formula & symmetry & functional & remark & result \\
\hline
La2PdCu & Amm2 & HSE06 & - & theoretical energy gap 0.00 eV \\
CaInAlCl$_{2}$F$_{4}$ & C2, #5 & LDA & - & volume per atom 18.7 Å³ per atom \\
Mg2Rh & C2/c & PBEsol & - & ρ(300 K) 13.9 uOhm cm \\
TiPt$_{2}$Al & Fm-3m, #225 & EAM (force field) & - & volume per atom 16.3 Å³ per atom \\
CsKRb$_{2}$Li$_{4}$Te$_{4}$ & I4mm, #107 & r²SCAN+D4 & - & volume per atom 32.4 Å³ per atom \\
Li2AuCl & Fm-3m & PBEsol & doubtful: the cell is unstable against strain in DFT & elastic stiffness constant C$_{11}$ 91.37 GPa; elastic stiffness constant C$_{12}$ 6.60 GPa; elastic stiffness constant C$_{44}$ -6.66 GPa \\
LaO$_{2}$ & Immm, #71 & CAM-B3LYP & - & theoretical direct gap E$_{g}$,dir 7.843 eV \\
TaCo$_{3}$S$_{4}$ & P-43m, #215 & BEEF-vdW & not the ground state; doubtful: the cells may be in different spin or electronic states, so their differences needn't come from the stated change & volume per atom 19.9 Å³ per atom \\